DFT results

| crystal | symmetry | theory | remark | electron band mass [m₀] |
|---|---|---|---|---|
| BeMgP4Si2 | No. 82 | r2SCAN meta-GGA | - | 0.38 |
| GaBAsSb | Cc | DFT-LDA | doubtful: the gap is so narrow that the bands may be inverted | 0.26 |
| Cd3S4TeZn2 | No. 160 | DFT (PBEsol) | doubtful: the gap is so narrow that the bands may be inverted | 0.10 |
| Ag2CsI3 | No. 71 | MS1 | - | 0.28 |
| Ba2H4Pt | No. 139 | r2SCAN meta-GGA | - | 0.53 |
| GaInN5Y3 | No. 44 | DFT (PBEsol) | - | 0.14 |
| Br3ILa4Pt4 | No. 8 | rVV10 | doubtful: two programs disagree under rVV10 | 2.06 |
| CaCdOTe | No. 186 | SG4 | - | 0.15 |
| CdZn3SiO6 | R3m | r2SCAN meta-GGA | - | 0.21 |
| CsNO2 | No. 5 | DFT (PBEsol) | doubtful | 3.91 |
| BiFO2Pb | No. 11 | EV93 | doubtful | 0.64 |
| Cd3SSeTe | Cm | DFT-LDA | - | 0.05 |
| Cd3PbS4 | No. 8 | r2SCAN meta-GGA | - | 0.47 |
| Ga2O6Sr3 | No. 139 | WC | - | 0.32 |
| Al2Ga3InP6 | No. 25 | DFT-LDA | doubtful | 0.30 |
| Al2Ga2N5Sc | No. 160 | AM05 | - | 0.24 |
| AsCdSe3 | No. 148 | rVV10 | - | 0.12 |
| As2InN2Sb3 | No. 156 | HSE06 hybrid DFT | - | 0.55 |
| AsCa2F | No. 59 | DFT (PBEsol) | - | 0.27 |
| MgMoO4 | C2/c | r²SCAN+rVV10 | - | 2.54 |
| Na2PbSe2 | No. 164 | r2SCAN meta-GGA | - | 0.29 |
| Ag2SSe3SiZn | No. 1 | r2SCAN meta-GGA | - | 0.17 |
| Cl4InK2Rb | No. 10 | mBJ | doubtful | 2.06 |
| FLaTe | No. 194 | DFT (PBEsol) | - | 0.25 |